Simulation summary

Q: What does r²SCAN+rVV10 give for OH adsorbed on a free monolayer of WSe2 (coverage 0.66 per nm², intact)?
A: The length of the shortest adsorbate-to-surface O-Se bond is 2.17 Å and the largest-magnitude change in O-H bond length on adsorption (signed) is -0.004 Å.